* AlLiK₄F₈ (space group C2/m): DFT (LDA) (remark: doubtful: it includes the strain energy of another functional's geometry) formation energy -3.28 eV/atom
* tantalum mononitride (space group P6₃/mmc): SevenNet-l3i5 (machine-learned potential) formation energy -0.96 eV/atom [measured: TaN (phase not stated): formation enthalpy = -58.2 kcal/mol (298 K)]